{"formula": "OH-terminated α-cristobalite SiO2(101) with 4.9 OH nm⁻² as single silanols", "case": "reaction Y-O-H* + AlMe3 → Y-O-AlMe2* + CH4 (next cycle's ligand exchange; following O-H* + YCp3 → O-Y(C5H5)2* + CpH and then O-Y(C5H5)2* + H2O → O-Y(C5H5)(OH)* + CpH and then O-Y(C5H5)(OH)* + H2O → O-Y(OH)2* + CpH; the grafted Y is bonded to three O and one OH of the surface), 1.63 nm² cell", "xc": "r2SCAN+rVV10", "remark": "a surface group had already gained or lost an atom, unlike in the equation; the starting fragment isn't quite the equation's", "highest occupied level of the slab (before the step, relative to vacuum) [eV]": -6.86, "lowest unoccupied level of the slab (before the step, relative to vacuum) [eV]": -1.23, "change in the cell's outward dipole (at the transition state, from the surface before the step) [e Å]": 0.13}